crystal	space group	case	theory	result
NiAs-type VP	-	NSP calculation	DFT (r2SCAN)	shear modulus 116 GPa; elastic modulus 287 GPa
Ta5Ge3N	P6_3/mcm	-	DFT (r2SCAN)	enthalpy of formation -0.56 eV atom⁻¹
Ta3I7	Cmce	-	rev-vdW-DF2	reaction energy for release of solid iodine 0.65 eV per I atom
IrSCl3	Cm	-	r²SCAN+rVV10	calculated smallest direct bandgap minus fundamental bandgap of an isolated layer 0.08 eV; isolated-layer ionization energy IE (work function if metallic) 6.44 eV; work function difference ΔΦ between the two faces of a free-standing layer 0.50 eV; calculated band gap increase from bulk to freestanding monolayer 0.10 eV; total magnetic moment per area of an isolated single layer 0 μB per nm²
SrMnAs2	Imm2	-	DFT (r2SCAN)	total magnetic moment per atom 0.00 μB per atom
HfReB4	Cmmm	-	DFT (r2SCAN)	enthalpy of formation -0.55 eV atom⁻¹
TlLuO2	P63/mmc	-	r²SCANh	calculated electronic band gap 2.03 eV
Ca3Al2Ge2	Immm	-	DFT (PBE)	total magnetic moment per atom 0.00 μB per atom